1. NbSbO4 in Pna21: r2SCAN meta-GGA incompressibility 72 GPa
2. Au2Be in I4/mmm, no. 139: r2SCAN meta-GGA incompressibility 152 GPa
3. CaSnTe2 in R-3m, no. 166: r2SCAN meta-GGA incompressibility 41 GPa
4. MgHg2ZnSe4 in I-42m, no. 121: r2SCAN+rVV10 incompressibility 56 GPa
5. Mg6As3P in Ia-3, no. 206: r2SCAN+rVV10 incompressibility 57 GPa
6. Mn2SbTe in P-6m2: r2SCAN meta-GGA incompressibility 55 GPa
7. Mn3Co in Immm: r2SCAN meta-GGA incompressibility 113 GPa
8. Ba3NiO4 in R-3, no. 148: r2SCAN+U incompressibility 77 GPa
9. Ba2Sr2AsPH2 in P21: r2SCAN+rVV10 incompressibility 33 GPa
10. Sc2MgB6 in P6/mmm, no. 191: r2SCAN meta-GGA incompressibility 182 GPa
11. SiC in P6cc, no. 184: r2SCAN meta-GGA incompressibility 174 GPa; vs lab value: SiC (phase not stated): bulk modulus 220 GPa (approximate)
12. Ti3Nb2C3N2 in P63mc: r2SCAN meta-GGA incompressibility 291 GPa
13. YMg2Si2 in P4/mmm: r2SCAN meta-GGA incompressibility 74 GPa
14. Au3InO6 in R-3m, no. 166: r2SCAN meta-GGA incompressibility 36 GPa
15. ZrMn2Fe3 in R3m, no. 160: r2SCAN meta-GGA incompressibility 120 GPa
16. Tb2O(SeO3)2 in P4_2/ncm, no. 138: r2SCAN meta-GGA incompressibility 115 GPa
17. Pr3Os4Al12 in P6_3/mmc, no. 194: r2SCAN meta-GGA incompressibility 134 GPa
18. Mg4NiO5 in P-3m1: r2SCAN+U incompressibility 174 GPa
19. Ca2Mg(CO3)3 in P31c, no. 159: r2SCAN meta-GGA incompressibility 92 GPa
20. Al3Sb4 in R3m: r2SCAN+rVV10 incompressibility 55 GPa
21. Mo2Si2O7 in P-31m, no. 162: r2SCAN+U incompressibility 151 GPa
22. K2SrBeI4Br2 in Cmc2_1, no. 36: r2SCAN meta-GGA incompressibility 13 GPa
23. Li2Hf3N4 in R-3m: r2SCAN meta-GGA incompressibility 189 GPa
24. CsInSb4 in Fdd2, no. 43: r2SCAN+rVV10 incompressibility 29 GPa